First-principles data

* K2NiF4-type barium orthostannate: TASK calculated E_g (direct) 4.680 eV